DFT results

the Y-Sc-Mg compound YSc2Mg9 [R-3m] was studied in DFT-r2SCAN, where its formation energy equals 0.0 eV per atom.